## nickel monosilicide (Pnma, No. 62), free-standing (001) nanofilm (thickness 1.11 nm), 16-atomic-layer slab, both surfaces Si-terminated, unrelaxed spacing of 0.59 Å to the subsurface Ni layer, ordered N adlayer (5.9 atoms/nm²) on the top surface, T = 300 K, transport along [100]
RPBE on rescaled r2SCAN geometries results
remark: not checked against measurements
ballistic conductance per width (Fermi level shifted by -0.2 eV): 5.45 G₀/nm
ballistic conductance per width (Fermi level shifted by -0.1 eV): 5.85 G₀/nm
ballistic conductance per width (Fermi level shifted by +0.1 eV): 6.16 G₀/nm
ballistic conductance per width (Fermi level shifted by +0.2 eV): 6.80 G₀/nm

## Mn substituting for Si at the (131) twin boundary in C54 TiSi2, substituting for Si 3.2 Å from the boundary plane, one solute atom per 0.73 nm², with a the shortest axis and c the longest
r2SCAN results
remark: not checked against measurements
segregation energy from a substitutional site in bulk TiSi2 (negative if bound): -0.35 eV